Cd2InO6Sb (R3)
functional: GGA-PBEsol
electron effective mass: 0.16 m_e

CaSrICl3 (R3m)
functional: GGA-PBEsol
remark: doubtful
electron effective mass: 0.39 m_e

GdGa3O6 (gadolinium gallium oxide) (C2/m)
functional: GGA-PBEsol
electron effective mass: 0.30 m_e

Cs2GeF2Cl4 (I4/mmm)
functional: LDA
electron effective mass: 0.71 m_e

La4Y2O9 (lanthanum yttrium oxide) (P3m1)
functional: r²SCAN
remark: doubtful
electron effective mass: 2.22 m_e

Mg3Sn3Zn2O8 (magnesium tin zinc oxide) (P4mm)
functional: HSE06
electron effective mass: 0.37 m_e

Mg4CdZnO6 (P2/m)
functional: PBEsol+D3(BJ)
electron effective mass: 0.29 m_e

Sr2ZnO3 (strontium zinc oxide) (Imm2)
functional: PBEsol+U
electron effective mass: 0.37 m_e

Pb2SSe2Sn (P-3m1)
functional: r²SCAN
remark: doubtful: the gap is so narrow that the bands may be inverted
electron effective mass: 0.13 m_e

Ag2In2Se5TeZn2 (P1)
functional: HISS
electron effective mass: 0.13 m_e

GeSeSnTe (Pmn21)
functional: rVV10
electron effective mass: 0.24 m_e

Bi3SbIn4O12 (Pm)
functional: HSE12
electron effective mass: 0.63 m_e

In3Ga3Al2As8 (indium gallium aluminum arsenide) (R3m)
functional: r²SCAN
electron effective mass: 0.05 m_e

AsBa3H3Mg3Sb2 (R3)
functional: r2SCAN+D3(BJ)
electron effective mass: 0.38 m_e

Cd4MgS4Se (R3m)
functional: r²SCAN
electron effective mass: 0.17 m_e

ordered Hf0.75Zr0.25O2 (P1)
functional: r2SCAN+D3(BJ)
electron effective mass: 1.48 m_e

AlAsPTl (R3m)
functional: r²SCAN
electron effective mass: 0.04 m_e

KLiSe (potassium lithium selenide) (P-6m2)
functional: GGA-PBEsol
electron effective mass: 0.28 m_e

Mg2Zn3S4Se (Imm2)
functional: WC
electron effective mass: 0.18 m_e

Cl2PoTe (C2/m)
functional: r2SCAN+D3(BJ)
electron effective mass: 0.21 m_e

CsLaO2 (cesium lanthanum oxide) (R3m)
functional: LDA
electron effective mass: 0.56 m_e

Ga2Mg2S3Te2 (P-3m1)
functional: r2SCAN+D3(BJ)
electron effective mass: 0.30 m_e

BiInS2 (R3m)
functional: r²SCAN
electron effective mass: 0.49 m_e

Fr2LuAgBr6 (francium lutetium silver bromide) (Fm-3m)
functional: TASK
electron effective mass: 0.33 m_e